| Formula | Space group | Case | Method | Remark | Result |
|---|---|---|---|---|---|
| zinc-blende ZnSe | No. 216 | Pb dopant on a Zn site (Pb_Zn), net spin 1 μB at charge +1 and 0 μB at charge 0 | HSE06 | such values missed their lab check | emission linewidth at 0 K for electron capture by the +1 charge state 0.21 eV; photoluminescence linewidth at 0 K for recombination of a valence-band hole with the defect in charge state 0 0.18 eV |
| wurtzite AlN | - | pair made of a N monovacancy and a Si dopant on an Al site (V_N–Si_Al), net spin 0 μB at charge +2 and 1 μB at charge +1 | HSE06 | the pair isn't bound at some charges; such values missed their lab check | emission linewidth at 0 K for electron capture by the +2 charge state 0.52 eV; photoluminescence linewidth at 0 K for recombination of a valence-band hole with the defect in charge state +1 0.51 eV |
| 4H-SiC | P63mc | vanadium (V, which isn't a vacancy) on Si's site next to a vacancy of C, on the hexagonal site of C and the hexagonal site of Si, net spin 1 μB at charge 0 and 0 μB at charge -1 | DD-r2SCAN | the spin is unsure; a lower electronic state was found; such values missed their lab check | emission linewidth at 0 K for electron capture by the 0 charge state 0.45 eV |
| BN | F-43m | Cu on B's site, net spin 3 μB at charge +1 and 2 μB at charge 0 | r2SCAN | such values missed their lab check | emission linewidth at 0 K for electron capture by the +1 charge state 0.44 eV |
| α-Al2O3 | No. 167 | interstitial Fe atom (Fe_i), net spin 0 μB at charge +2 and 1 μB at charge +1, in a metastable form at charge +1 | r2SCAN | the spin is unsure; a lower electronic state was found; such values missed their lab check | emission linewidth at 0 K for electron capture by the +2 charge state 0.84 eV; photoluminescence linewidth at 0 K for recombination of a valence-band hole with the defect in charge state +1 0.82 eV |
| monoclinic ZrO2 | P21/c | As on O's site, on the O site with 3 Zr neighbours at a mean 2.09 Å, net spin 1 μB at charge 0 and 0 μB at charge -1 | r2SCAN | it has rearranged away from the named sites; one charge is never the lowest (negative U); the host also self-traps holes; such values missed their lab check | photoluminescence linewidth at 0 K for recombination of a valence-band hole with the defect in charge state -1 0.48 eV |
| cubic Y2O3 | No. 206 | Sn dopant on an Y site (Sn_Y), on the Y site with 6 O neighbours at a mean 2.28 Å, net spin 1 μB at charge -2 and 0 μB at charge -3 | DD-r2SCAN | one charge is never the lowest (negative U); the host also self-traps holes; such values missed their lab check | photoluminescence linewidth at 0 K for recombination of a valence-band hole with the defect in charge state -3 0.48 eV |
| monoclinic HfO2 | - | pair made of a Si dopant on a Hf site and a Nb dopant on a Hf site (Si_Hf–Nb_Hf), net spin 1 μB at charge 0 and 2 μB at charge -1, in a metastable form at charge 0 | HSE06 | the host also self-traps holes; such values missed their lab check | photoluminescence linewidth at 0 K for recombination of a valence-band hole with the defect in charge state -1 0.54 eV |
| diamond cubic Si | Fd-3m | Bi on Si's site next to interstitial C, net spin 1 μB at charge 0 and 0 μB at charge -1 | HSE06 | such values missed their lab check | emission linewidth at 0 K for electron capture by the 0 charge state 0.12 eV; photoluminescence linewidth at 0 K for recombination of a valence-band hole with the defect in charge state -1 0.12 eV |
| Cu2O | Pn-3m | N on O's site, net spin 1 μB at charge 0 and 0 μB at charge -1 | r2SCAN | such values missed their lab check | emission linewidth at 0 K for electron capture by the 0 charge state 0.12 eV; photoluminescence linewidth at 0 K for recombination of a valence-band hole with the defect in charge state -1 0.12 eV |
| alpha-Ge | - | pair made of a Sn substitutional and a S substitutional (Sn_Ge–S_Ge), net spin 0 μB at charge +2 and 1 μB at charge +1 | r2SCAN | depends on the cell's size; such values missed their lab check | emission linewidth at 0 K for electron capture by the +2 charge state 0.04 eV |
| zincite (ZnO) | - | Os dopant on a Zn site (Os_Zn), net spin 1 μB at charge +3 and 0 μB at charge +2 | HSE06 | such values missed their lab check | emission linewidth at 0 K for electron capture by the +3 charge state 0.45 eV |
| monoclinic Ga2O3 | - | Au dopant on a Ga site (Au_Ga), on the Ga site with 6 O neighbours at a mean 2.00 Å, net spin 1 μB at charge +1 and 0 μB at charge 0 | HSE06 | such values missed their lab check | emission linewidth at 0 K for electron capture by the +1 charge state 0.58 eV |
| A-type La2O3 | - | Cu dopant on a La site (Cu_La), net spin 1 μB at charge +1 and 0 μB at charge 0 | DD-r2SCAN | it has rearranged away from the named sites; the same atoms are lower as another defect; such values missed their lab check | emission linewidth at 0 K for electron capture by the +1 charge state 0.47 eV |
| ordered Hf0.5Zr0.5O2 | No. 7 | pair made of an interstitial H atom and a W dopant on a Hf site (H_i–W_Hf), net spin 1 μB at charge +2 and 2 μB at charge +1, in a metastable form at charge +2 | HISS | the pair isn't bound at some charges; such values missed their lab check | emission linewidth at 0 K for electron capture by the +2 charge state 0.58 eV |
| cubic GaP | - | As dopant on a Ga site (As_Ga), net spin 0 μB at charge +2 and 1 μB at charge +1 | HSE06 | the same atoms are lower as another defect; such values missed their lab check | emission linewidth at 0 K for electron capture by the +2 charge state 0.21 eV; photoluminescence linewidth at 0 K for recombination of a valence-band hole with the defect in charge state +1 0.20 eV |
| anatase TiO2 | No. 141 | N dopant on an O site (N_O), net spin 1 μB at charge 0 and 0 μB at charge -1 | DD-r2SCAN | one charge is never the lowest (negative U); such values missed their lab check | emission linewidth at 0 K for electron capture by the 0 charge state 0.63 eV |
| α-quartz SiO2 | - | pair made of an O monovacancy and a C dopant on a Si site (V_O–C_Si), net spin 1 μB at charge -1 and 0 μB at charge -2 | DD-r2SCAN | it has rearranged away from the named sites; such values missed their lab check | photoluminescence linewidth at 0 K for recombination of a valence-band hole with the defect in charge state -2 0.63 eV |
| zinc-blende InP | No. 216 | Re dopant on an In site (Re_In), net spin 2 μB at charge +2 and 1 μB at charge +1 | HISS | such values missed their lab check | emission linewidth at 0 K for electron capture by the +2 charge state 0.13 eV |
| hexagonal GaN | - | pair made of a Ga monovacancy and a Cd dopant on a Ga site (V_Ga–Cd_Ga), net spin 3 μB at charge -1 and 2 μB at charge -2 | DD-r2SCAN | the spin is unsure; the pair isn't bound at some charges; such values missed their lab check | emission linewidth at 0 K for electron capture by the -1 charge state 0.38 eV; photoluminescence linewidth at 0 K for recombination of a valence-band hole with the defect in charge state -2 0.35 eV |
| zinc-blende AlAs | No. 216 | Ge dopant on an Al site (Ge_Al), net spin 0 μB at charge +1 and 1 μB at charge 0 | HSE06 | such values missed their lab check | photoluminescence linewidth at 0 K for recombination of a valence-band hole with the defect in charge state 0 0.18 eV |
| zinc-blende GaAs | No. 216 | Os dopant on a Ga site (Os_Ga), net spin 1 μB at charge 0 and 2 μB at charge -1 | HISS | the spin is unsure; such values missed their lab check | emission linewidth at 0 K for electron capture by the 0 charge state 0.12 eV; photoluminescence linewidth at 0 K for recombination of a valence-band hole with the defect in charge state -1 0.12 eV |
| antiferrodistortive SrTiO3 | - | Os dopant on a Ti site (Os_Ti), net spin 1 μB at charge +3 and 2 μB at charge +2 | HISS | depends on the cell's size; may include a distortion of the host itself; such values missed their lab check | emission linewidth at 0 K for electron capture by the +3 charge state 0.57 eV |